DFT results

PBEsol run on (11-20) Cd1 K2 P2 Rb2 surface (space group R-3m), 11.6 Å film finished: conduction band minimum below the vacuum level = 2.1 eV
HISS run on (10-10) Au1 Cu1 O2 surface (space group P63/mmc), 7.7 Å film finished: largest single-site spin moment (m_max) = 0.521 μB
SG4 run on IrAg2CuAl4 (space group P3m1), Au substituting for Ir, 1 in 4 finished: average DOS within approximately ±0.4 eV of the Fermi level = 0.217 states/eV per atom
OFR2 run on Cl4 Os1 Sc4 (space group C2/c) finished: calculated smallest direct gap = 0.788 eV
PBEsol run on Ni1 Pt2 Y3 (space group P21/m) finished: lowest q = 0 optical phonon frequency ν_opt (minus sign if imaginary) = 51.54 cm-1
PBEsol run on ordered Hg0.4Zn0.6Se0.2Te0.8 (space group R3m) finished: lowest q = 0 optical phonon frequency ν_opt (minus sign if imaginary) = 19.16 cm-1
HISS run on (010) ordered Cd0.5Zn0.5Se0.5Te0.5 surface (space group Cc), 8.6 Å film finished: conduction band minimum below the vacuum level = 3.5 eV
HSE06 run on ScAlGe (space group Cmcm), (100) surface, 5.9 Å film finished: electron work function = 3.8 eV
PBEsol run on ordered Sn0.5Si3Ge2.5C (space group P1), neutral Si vacancy (VSi) (site 2 of 6), 28-atom cell finished: average DOS within approximately ±0.4 eV of the Fermi level = 0.232 states/eV per atom
GW (G0W0@PBEsol) run on Cd1 Cs1 Cu1 S1 Se1 (space group C2/m) finished: calculated electronic band gap = 2.9 eV
HSE06 run on La1 O6 Sb1 Sr2 (space group P21/c), neutral Sr vacancy (VSr), 40-atom cell finished: calculated largest spacing between adjacent energy levels near the Fermi level = 4.800 eV, calculated HOMO-LUMO energy gap ΔE_HL = 0.272 eV, total spin moment per cell = 2 μB, largest single-site spin moment (m_max) = 0.520 μB
HSE06 run on (100) Cu1 Mo1 Ti6 surface (space group I4/mmm), 10.7 Å film (remark: doubtful: it includes the strain energy of another functional's geometry) finished: surface energy γ = 1.9 J/m^2
HSE06 run on Co2 Se3, (0001)-oriented film, about 10 Å thick, with Mn for the outermost Co (remark: doubtful: the cells may differ in a second way, such as a distortion that only some of them made, so their differences needn't come from the stated change) finished: average DOS within approximately ±0.2 eV of the Fermi level = 0.168 states/eV per atom
BEEF-vdW run on (100) Ir3 Zn7 surface (space group C2/m), 6.7 Å film finished: electron work function = 5.0 eV
PET-MAD-S 1.6 (machine-learned potential) run on Ti2CF2 (space group P-3m1), neutral C vacancy, 35-atom cell, from the pure elements (remark: doubtful: it includes the strain energy of another functional's geometry) finished: formation energy = 2.7 eV
vdW-DF2 run on (100) Nb1 Si1 Y1 surface (space group I4/mmm), 3.9 Å film (remark: doubtful: it includes the strain energy of another functional's geometry) finished: surface energy γ = 1.5 J/m^2